First-principles data

La2MoSTe4 (space group Pm) | mBEEF | DOS within ~0.4 eV of EF: 0.627 states/eV per atom
D022 VAl3, Li_V, 1 out of 9 | mBEEF | DOS within ~0.4 eV of EF: 0.247 states/eV per atom
TaAl (space group I41/amd) | r2SCAN+SOC | DOS within ~0.4 eV of EF: 0.528 states/eV per atom
TaMoCo4Pt2 (space group Amm2), neutral Ta-on-Pt antisite (site 1 of 2), 32-atom cell | r2SCAN+rVV10 | DOS within ~0.4 eV of EF: 0.627 states/eV per atom | spin polarization near the Fermi level: 3.88 % | total magnetic moment per cell: 14.93 μ_B | maximum atom-resolved spin moment: 1.262 μ_B
Ta-Mn-Ir compound TaMnIr2 (space group P4/mmm), Pt_Ir, 1 out of 16 | r2SCAN+rVV10 | DOS within ~0.4 eV of EF: 0.566 states/eV per atom | spin polarization near the Fermi level: -25.20 % | total magnetic moment per cell: 28.7 μ_B | maximum atom-resolved spin moment: 3.693 μ_B
Nb2CN (space group P-6m2), O substituting for N (site 2 of 2), 1 in 12 | HSE06 hybrid DFT | DOS within ~0.4 eV of EF: 0.336 states/eV per atom
SrAg2GeSi (space group I4mm), Al_Si, 1 out of 5 | r2SCAN+SOC | DOS within ~0.4 eV of EF: 0.327 states/eV per atom
Mg2MnAu9 (space group P4/mmm) | HSE06 hybrid DFT | DOS within ~0.4 eV of EF: 0.237 states/eV per atom | spin polarization near the Fermi level: -8.73 % | maximum atom-resolved spin moment: 4.584 μ_B
Ta5CN4 (space group P-6m2) | HSE06 hybrid DFT | DOS within ~0.4 eV of EF: 0.234 states/eV per atom
zirconium titanium tantalum nitride ZrTi2TaN4 (space group P2/m) | BEEF-vdW | DOS within ~0.4 eV of EF: 0.424 states/eV per atom
B20 NiSi (space group P213) | DFT (PBEsol) | DOS within ~0.4 eV of EF: 0.358 states/eV per atom
Sr-Pd-In compound SrPd2In (space group P63/mmc) | r2SCAN meta-GGA | DOS within ~0.4 eV of EF: 0.446 states/eV per atom